Calculations on AlGa4P2As3 in No. 160 with DFT (PBEsol) yield a lowest ω_opt(Γ) (< 0 if imaginary) of 45.07 cm^-1.
Calculations on Zr3S2Se4 in No. 146 (at 0.5 GPa) with GFN1-xTB (tight binding) (remark: doubtful: it relaxed to a cell whose proportions differ from the given one's by over 8%) yield a lowest ω_opt(Γ) (< 0 if imaginary) of 49.66 cm^-1.
With DFT-LDA, we obtain for Cu2MgSiS4 in No. 121 a lowest ω_opt(Γ) (< 0 if imaginary) of 79.16 cm^-1.
Calculations on Pd4S (tetrapalladium sulfide) in No. 114 (+2% uniaxial strain along [110]) with SevenNet-l3i5 (machine-learned potential) yield a lowest ω_opt(Γ) (< 0 if imaginary) of 39.22 cm^-1.
Calculations on RhIrTi4 in No. 123 with DFT (PBEsol) yield a lowest ω_opt(Γ) (< 0 if imaginary) of 102.0 cm^-1, a 300 K lattice-scattering resistivity in the basal plane of 8.464 μΩ-cm, a phonon contribution to the c-axis resistivity at 300 K of 14.98 μΩ-cm, an electron-phonon coupling constant λ of 0.150 and an electron mean free path at 300 K of 16.00 nm.
With PET-OMAD-S (machine-learned potential), we obtain for Zn3BeS2Se2 in No. 38 a lowest ω_opt(Γ) (< 0 if imaginary) of 59.16 cm^-1, a directionally averaged lattice thermal conductivity κL at 300 K of 13.09 W m⁻¹ K⁻¹ and a κl,avg (300 K, no isotope scattering) of 13.79 W m⁻¹ K⁻¹.
With DFT (PBEsol), we obtain for Zn2CdMgTeSe3 in No. 8 (+0.75% shear strain between [010] and [001]) a lowest ω_opt(Γ) (< 0 if imaginary) of 52.26 cm^-1.
Calculations on HfSn2SiO8 in No. 44 with r2SCAN meta-GGA yield a lowest ω_opt(Γ) (< 0 if imaginary) of 71.16 cm^-1, a directionally averaged lattice thermal conductivity κL at 300 K of 13.19 W m⁻¹ K⁻¹ and a κl,avg (300 K, no isotope scattering) of 13.40 W m⁻¹ K⁻¹.
With PBEsol+U, we obtain for PtSrO3 in No. 186 a lowest ω_opt(Γ) (< 0 if imaginary) of -139.8 cm^-1.
Calculations on PtAg in No. 129 (on the lattice of RuPt) with r2SCAN meta-GGA yield a lowest ω_opt(Γ) (< 0 if imaginary) of 101.0 cm^-1, a 300 K lattice-scattering resistivity in the basal plane of 4.953 μΩ-cm, a phonon contribution to the c-axis resistivity at 300 K of 7.860 μΩ-cm, an electron-phonon coupling constant λ of 0.221 and an electron mean free path at 300 K of 18.23 nm.
Calculations on Ga4SiO8 in No. 12 (+3% biaxial strain in the (001) plane) with r2SCAN meta-GGA yield a lowest ω_opt(Γ) (< 0 if imaginary) of 105.4 cm^-1, an ε∞ (isotropic average) of 3.545 and a directionally averaged long-wavelength refractive index of 1.883.
Calculations on Al2Ga4PSb5 in No. 156 with DFT (PBEsol) yield a lowest ω_opt(Γ) (< 0 if imaginary) of 30.24 cm^-1.
Calculations on Hg4CdSe2Te3 in No. 119 with DFT (PBEsol) yield a lowest ω_opt(Γ) (< 0 if imaginary) of 17.89 cm^-1.
Calculations on AuBa2As in No. 225 (on the lattice of Ba2AuSb) with r2SCAN meta-GGA yield a lowest ω_opt(Γ) (< 0 if imaginary) of 42.26 cm^-1.
Calculations on Pt3Ir6ZrHf2 in No. 12 (+1.5% biaxial strain in the (001) plane) with DFT (PBEsol) yield a lowest ω_opt(Γ) (< 0 if imaginary) of 88.27 cm^-1.
With DFT-LDA, we obtain for TlSe-type InGaTe2 in I4/mcm (at 1 GPa) (remark: doubtful) a lowest ω_opt(Γ) (< 0 if imaginary) of -51.71 cm^-1.
Calculations on Bi2O2Te (bismuth oxytelluride) in No. 139 (+2% uniaxial strain along [001]) with PET-MAD-S 1.6 (machine-learned potential) yield a lowest ω_opt(Γ) (< 0 if imaginary) of 30.43 cm^-1.
Calculations on AlN in Fm-3m (-2.4% biaxial strain in the (001) plane) with DFT (PBEsol) yield a lowest ω_opt(Γ) (< 0 if imaginary) of 367.8 cm^-1, an ε∞ (isotropic average) of 5.081, a directionally averaged long-wavelength refractive index of 2.254 and a birefringence Δn (ne − no) of 0.048. Experimentally, unstrained AlN (P63mc) has an electronic permittivity of 4.6 and a refractive index of 2.15 (at 413.3 nm).
With CHGNet 0.3.0 (machine-learned potential), we obtain for ordered GaSb0.75P0.25 in No. 215 (-4.5% uniaxial strain along [111]) a lowest ω_opt(Γ) (< 0 if imaginary) of 56.33 cm^-1.
Calculations on MgAgSr2 in No. 123 with DFT (PBEsol) yield a lowest ω_opt(Γ) (< 0 if imaginary) of 71.76 cm^-1.
Calculations on Zn3Cd4S6Se in No. 160 (-0.5% biaxial strain in the (0001) plane) with DFT (PBEsol) yield a lowest ω_opt(Γ) (< 0 if imaginary) of 24.35 cm^-1.
With DFT (PBEsol), we obtain for GaSeS in Pmna (remark: doubtful: it relaxed to a cell whose proportions differ from the given one's by over 8%) a lowest ω_opt(Γ) (< 0 if imaginary) of 48.87 cm^-1, an ε∞ (isotropic average) of 8.499, a directionally averaged lattice thermal conductivity κL at 300 K of 2.235 W m⁻¹ K⁻¹, a κl,avg (300 K, no isotope scattering) of 2.254 W m⁻¹ K⁻¹ and a directionally averaged long-wavelength refractive index of 2.915.
Calculations on AgIrTe4 in No. 10 (at 1 GPa) with HSE06 hybrid DFT yield a lowest ω_opt(Γ) (< 0 if imaginary) of 57.83 cm^-1.
With r2SCAN meta-GGA, we obtain for ZrGeO4 (zirconium germanate) in No. 141 (+1% biaxial strain in the (001) plane) a lowest ω_opt(Γ) (< 0 if imaginary) of 121.8 cm^-1, a directionally averaged lattice thermal conductivity κL at 300 K of 13.71 W m⁻¹ K⁻¹, a phonon thermal conductivity κph in the plane normal to c at 300 K of 12.54 W m⁻¹ K⁻¹, a lattice thermal conductivity parallel to c (300 K) of 16.03 W m⁻¹ K⁻¹ and a κl,avg (300 K, no isotope scattering) of 13.94 W m⁻¹ K⁻¹.
With r2SCAN meta-GGA, we obtain for Ni2Pt2W in No. 12 a lowest ω_opt(Γ) (< 0 if imaginary) of 125.0 cm^-1.
Calculations on Bi3Ga4As in No. 160 with r2SCAN meta-GGA (remark: metallic, and in good metals electrons carry most of the heat; the lattice part leaves out scattering by electrons, so may be too high) yield a lowest ω_opt(Γ) (< 0 if imaginary) of 28.64 cm^-1, a directionally averaged lattice thermal conductivity κL at 300 K of 8.571 W m⁻¹ K⁻¹, a phonon thermal conductivity κph in the plane normal to c at 300 K of 9.068 W m⁻¹ K⁻¹, a lattice thermal conductivity parallel to c (300 K) of 7.577 W m⁻¹ K⁻¹ and a κl,avg (300 K, no isotope scattering) of 8.629 W m⁻¹ K⁻¹.
Calculations on Ru2IrSi3 in P4/mmm with r2SCAN meta-GGA yield a lowest ω_opt(Γ) (< 0 if imaginary) of 83.85 cm^-1.
Calculations on PtCoF6 in No. 148 (+0.8% biaxial strain in the (10-10) plane) with HSE06 hybrid DFT yield a lowest ω_opt(Γ) (< 0 if imaginary) of 121.0 cm^-1.
Calculations on CuPdCa2N2 in No. 47 with PET-OMat-S (machine-learned potential) yield a lowest ω_opt(Γ) (< 0 if imaginary) of 74.34 cm^-1.
Calculations on Cs2La2SSe3 in P3m1 (-0.75% biaxial strain in the (0001) plane) with DFT (PBEsol) yield a lowest ω_opt(Γ) (< 0 if imaginary) of 32.34 cm^-1, an ε∞ (isotropic average) of 5.405, a directionally averaged long-wavelength refractive index of 2.325 and a birefringence Δn (ne − no) of -0.197.
Calculations on GaAlBP3 in P3m1 (at 16 GPa) with DFT (PBEsol) yield a lowest ω_opt(Γ) (< 0 if imaginary) of 55.92 cm^-1, a directionally averaged lattice thermal conductivity κL at 300 K of 24.14 W m⁻¹ K⁻¹, a phonon thermal conductivity κph in the plane normal to c at 300 K of 30.14 W m⁻¹ K⁻¹, a lattice thermal conductivity parallel to c (300 K) of 12.13 W m⁻¹ K⁻¹ and a κl,avg (300 K, no isotope scattering) of 24.68 W m⁻¹ K⁻¹.
With HSE06+D3(BJ), we obtain for GaIn3Se2S2 in No. 160 a lowest ω_opt(Γ) (< 0 if imaginary) of 23.57 cm^-1.